DFT results

According to rev-vdW-DF2, the CCHCHC* + O* → CCHCC* + OH* step on the (110) surface of Mo has a stretched C-H bond length in the TS geometry (bond breaking) of 1.56 angstrom, a transition-state H–O distance for the bond being formed of 1.26 angstrom, a magnitude of the imaginary vibrational wavenumber at the saddle point, slab kept rigid of 1565 cm^-1, a q_ads(TS), net Bader charge of -2.73 e and a zero-point vibrational energy correction to the forward reaction barrier of -0.16 eV.
At the rev-vdW-DF2 level, the reaction cyclo[CH(O)CH2CHCHCHCH]* → cyclo[CCHCH2CH(O)CHCH]* + H* on Ru(10-15) shows a stretched C-H bond length in the TS geometry (bond breaking) of 1.63 angstrom, a magnitude of the imaginary vibrational wavenumber at the saddle point, slab kept rigid of 895 cm^-1, a q_ads(TS), net Bader charge of -0.93 e and a zero-point vibrational energy correction to the forward reaction barrier of -0.17 eV.
At the rev-vdW-DF2 level, H abstraction from adsorbed 1,3-CHD by the Co(0001) surface to form cyclo[CH2CHCHCHCHCH]* and H* (chd: 1,3-cyclohexadiene) shows a stretched C-H bond length in the TS geometry (bond breaking) of 1.39 angstrom, a magnitude of the imaginary vibrational wavenumber at the saddle point, slab kept rigid of 658 cm^-1, a q_ads(TS), net Bader charge of -0.53 e and a zero-point vibrational energy correction to the forward reaction barrier of -0.13 eV.
According to rev-vdW-DF2, CH4* → CH3* + H* on Rh(111) has a stretched C-H bond length in the TS geometry (bond breaking) of 1.55 angstrom, a magnitude of the imaginary vibrational wavenumber at the saddle point, slab kept rigid of 901 cm^-1, a q_ads(TS), net Bader charge of -0.01 e and a zero-point vibrational energy correction to the forward reaction barrier of -0.13 eV.
At the rev-vdW-DF2 level, the reaction cyclo[CH2CHCHCHCHCH]* → C6H6* + H* on Al-terminated RuAl(100) shows a stretched C-H bond length in the TS geometry (bond breaking) of 1.70 angstrom, a magnitude of the imaginary vibrational wavenumber at the saddle point, slab kept rigid of 549 cm^-1, a q_ads(TS), net Bader charge of -0.90 e and a zero-point vibrational energy correction to the forward reaction barrier of -0.10 eV.
According to rev-vdW-DF2, CH3CHCH* decomposition to CH3CCH* + H* over Mo/N-terminated β-Mo2N(001) has a stretched C-H bond length in the TS geometry (bond breaking) of 1.70 angstrom, a magnitude of the imaginary vibrational wavenumber at the saddle point, slab kept rigid of 648 cm^-1, a q_ads(TS), net Bader charge of -1.05 e and a zero-point vibrational energy correction to the forward reaction barrier of -0.11 eV.
At the rev-vdW-DF2 level, CH3CH2C(O)CHCHCHCH* → CH3CHC(O)CHCHCHCH* + H* on Ir(111) shows a stretched C-H bond length in the TS geometry (bond breaking) of 1.41 angstrom, a magnitude of the imaginary vibrational wavenumber at the saddle point, slab kept rigid of 552 cm^-1, a q_ads(TS), net Bader charge of -0.57 e and a zero-point vibrational energy correction to the forward reaction barrier of -0.14 eV.
According to rev-vdW-DF2, the CH3N(CH2)CH2CH(CH3)O* + O* → CH3N(CH)CH2CH(CH3)O* + OH* step on the (111) surface of Ni has a stretched C-H bond length in the TS geometry (bond breaking) of 1.51 angstrom, a transition-state H–O distance for the bond being formed of 1.27 angstrom, a magnitude of the imaginary vibrational wavenumber at the saddle point, slab kept rigid of 1624 cm^-1, a q_ads(TS), net Bader charge of -1.46 e and a zero-point vibrational energy correction to the forward reaction barrier of -0.19 eV.
According to rev-vdW-DF2, the reaction Ni(iPr-amd)2* → Ni(CH3CH(CH2)NC(CH3)NCH(CH3)CH3)(iPr-amd)* + H* on Al/Ni-terminated NiAl(110) precovered with 0.6 iPr-amd per nm² (1.64 nm² cell, iPr-amd: N,N'-diisopropylacetamidinate) has a stretched C-H bond length in the TS geometry (bond breaking) of 1.55 angstrom, a magnitude of the imaginary vibrational wavenumber at the saddle point, slab kept rigid of 1008 cm^-1 and a q_ads(TS), net Bader charge of -1.52 e.